Simulation summary

Within DFT (PBEsol), the band of the symmetric C-H stretch of CH3 bonded to C (one mode per cell) at the reacting site after the step O-MoCl4* + BEt3 → O-MoEtCl3* + BEt2Cl (earlier: MoCl5 binds at O-H and loses Cl as HCl) on α-cristobalite SiO$_{2}$(101) surface with 4.9 single silanol groups per nm² (1.6 nm² surface cell) (remark: such values missed their lab check in r2SCAN+rVV10; the product may have lower forms) is found to have a harmonic vibrational frequency of 2917 cm-1. The band of the Ga-F stretch of F bonded to Ga and W (mixed with the W-O stretch of OH bonded to Ga and W; one mode per cell) at the reacting site before the step O-WF5* + H2O → O-WF4(OH)* + HF (earlier: WF6 binds at O-H and loses F as HF) on amorphous InGaZnO$_{4}$ surface model (OH coverage = 6.9 nm⁻²) (1.2 nm² surface cell) was studied in DFT (PBEsol) (remark: such values missed their lab check in r2SCAN+rVV10; one small patch, and a learned potential made the glass), where its harmonic vibrational frequency equals 443 cm-1.